| crystal | symmetry | theory | result |
|---|---|---|---|
| In4 Pt1 Y1 | Cmcm | DFT (r2SCAN) | worst-axis resistivity scaling figure of merit ρ_0 × λ 43.9 ×10⁻¹⁶ Ω m² |
| Sr2ZnIn | P4/mmm | DFT (r2SCAN) | worst-axis resistivity scaling figure of merit ρ_0 × λ 20.6 ×10⁻¹⁶ Ω m² |
| Ir1 Ni1 Sr1 Zn1 | R3m | DFT (r2SCAN) | worst-axis resistivity scaling figure of merit ρ_0 × λ 55.4 ×10⁻¹⁶ Ω m² |
| Na3 O6 Pd1 Zn2 | C2/m | DFT (r2SCAN) | worst-axis resistivity scaling figure of merit ρ_0 × λ 51.5 ×10⁻¹⁶ Ω m²; current spin polarization -100 % |
| In3 Mn1 Ti4 | P4/mmm | DFT (r2SCAN) | worst-axis resistivity scaling figure of merit ρ_0 × λ 53.6 ×10⁻¹⁶ Ω m² |
| Nb1 Ru1 Ta14 | Cmmm | DFT (r2SCAN) | worst-axis resistivity scaling figure of merit ρ_0 × λ 12.4 ×10⁻¹⁶ Ω m² |
| As1 Hf1 Ni2 | P63/mmc | DFT (r2SCAN) | worst-axis resistivity scaling figure of merit ρ_0 × λ 19.1 ×10⁻¹⁶ Ω m² |
| Ni1 Zn1 Zr1 | P-62m | DFT (r2SCAN) | worst-axis resistivity scaling figure of merit ρ_0 × λ 16.9 ×10⁻¹⁶ Ω m² |
| In3 Zr13 | Amm2 | DFT (r2SCAN) | worst-axis resistivity scaling figure of merit ρ_0 × λ 32.9 ×10⁻¹⁶ Ω m² |
| C1 Cr2 | Pbcn | DFT (r2SCAN) | worst-axis resistivity scaling figure of merit ρ_0 × λ 38.6 ×10⁻¹⁶ Ω m² |
| Cr1 P2 Rh1 Sr1 | I-4m2 | DFT (r2SCAN) | worst-axis resistivity scaling figure of merit ρ_0 × λ 40.1 ×10⁻¹⁶ Ω m² |
| Ni9GaSi2 | P4/mmm | DFT (r2SCAN) | worst-axis resistivity scaling figure of merit ρ_0 × λ 24.6 ×10⁻¹⁶ Ω m²; current spin polarization 4 % |
| Ga2 Hf2 Zr1 | P4/mbm | DFT (r2SCAN) | worst-axis resistivity scaling figure of merit ρ_0 × λ 28.7 ×10⁻¹⁶ Ω m² |
| Co4 In1 Sc5 | P4/mmm | DFT (r2SCAN) | worst-axis resistivity scaling figure of merit ρ_0 × λ 37.0 ×10⁻¹⁶ Ω m²; current spin polarization 72 % |
| ScPt2Si | Cmcm | DFT (r2SCAN) | worst-axis resistivity scaling figure of merit ρ_0 × λ 35.4 ×10⁻¹⁶ Ω m² |
| Ce1 Os1 Si3 | I4mm | DFT (r2SCAN) | worst-axis resistivity scaling figure of merit ρ_0 × λ 33.6 ×10⁻¹⁶ Ω m² |